Calculated properties

According to LDA, Cs2CdS2O6 (R-3m) has a theoretical band gap of 3.14 eV.